Calculated properties

Compound & System & Theory & Remark & Stable charge with the Fermi level at the VBM of amorphous In3GaZn2O8 [e] \\
\hline
an O vacancy with added N near the interface of amorphous HfO2 on amorphous In3GaZn2O8 & 0.1 Å into the amorphous HfO2 from interface 1 & r2SCAN & one site in one model; shallow levels aren't counted; includes a wider rearrangement of the stack; a more oxidized form may be more stable & 5 \\